compound & symmetry & system & method & remark & result \\
\hline
ZrO2 (polar orthorhombic Pca2₁) doped with Nd on 6.25% of the cation sublattice and charge-balanced by vacancies on 1.56% of O sites & - & ε = -2% (biaxial), (001) film, Zr30Nd2O63 SQS supercell, uniform P reversal, oxygen moving across the cation planes via a Pbcm structure & r²SCAN & the same calculation in r2SCAN+rVV10 missed its lab check; real films switch at far lower fields & intrinsic coercive field from the maximum slope of the switching path, forward 15.5 MV/cm; E_c,int from the path's maximum slope, backward direction 14.0 MV/cm \\
amorphous In-Ga oxide (In:Ga = 1:5) & - & Ga atom (bonded to 4 O; to 5 O without the defect; 2.26 Å from the defect) at an O vacancy holding two H (charge +2; as one H on metal and a hydroxyl; the missing O was bonded to 3 Ga; nearest metals Ga at 1.9 Å, Ga at 2.2 Å, Ga at 2.3 Å, In at 3.5 Å and Ga at 3.7 Å) & r²SCAN & not checked against measurements; a learned potential made the glass; without the cell's charged background, about 0.2 eV higher per unit of positive charge; with the core hole its sign may differ & Ga 1s binding energy shift without final-state effects, relative to the Ga average in the defect-free film 0.46 eV; Ga 1s binding energy shift without final-state effects, relative to the same atom in the absence of the defect 0.41 eV \\
alpha-quartz SiO2 & - & Al_Si–Sn_Si pair, overall spin moment 0 μB when the defect charge is -1, 1 μB when it is -2 & HSE & the same atoms are lower as another defect; the pair isn't bound at some charges; such energies were too low in their lab check & vertical excitation energy from the defect level to the CBM, initial charge state -2 2.51 eV; vertical photoluminescence energy for hole capture at charge -2 5.31 eV \\
Cu & Fm-3m & foreign Zn atom on the (111) crystal face, Zn adatom attached to the close-packed B-type step (triangular microfacet) of unreconstructed vicinal (332), terrace width 11.7 Å, one Zn per 7.6 Å of step & GGA-PBEsol & - & vertical distance above the unrelaxed step edge -0.12 Å; in-plane offset Δx from the unrelaxed step edge in the step-down direction 2.10 Å; minimum Zn-Cu distance 2.43 Å \\
P42/nmc tetragonal Hf0.5Zr0.5O2 containing 6.25% zinc and 6.25% tungsten on the metal sites & - & cell and ions relaxed to zero stress, single Hf14Zr14Zn2W2O64 SQS cell & r²SCAN+rVV10 & not checked against measurements & short lattice constant of the pseudocubic cell 5.057 Å; middle pseudocubic lattice parameter 5.058 Å; longest pseudocubic axis 5.231 Å \\
gas-phase oxygen transfer Ir(Me-amd)(CO)2 + N2O → IrO(Me-amd)(CO)2 + N2 & - & Me-amd: N,N'-dimethylacetamidinate & ωB97M-V//ωB97X-D3(BJ) & this method missed its lab check on activation energies; spin-contaminated; a far lower saddle may exist & activation enthalpy ΔH‡ at 298 K for the singlet pathway from isolated reactants 157.2 kJ mol⁻¹ \\
Os2Al3 & I4/mmm & O at a vacancy of Os near Os on Al's site, replacing one 4e Al atom & RPBE & not checked against measurements & formation energy relative to that of off-center O on Al's site, at the 4e Al site -0.82 eV \\
interstitial H near the interface of monoclinic ZrO2(001) on amorphous SiO2 & - & 0.7 Å into the amorphous SiO2 from interface 1, bonded to 1 O at charge +1, bonded to 1 Si at charge -1, Fermi level at the VBM of monoclinic ZrO2, against H2 molecules & HISS & one site in one model; its depth differs with its charge; not checked against measurements & E_f (q = +1) -4.73 eV \\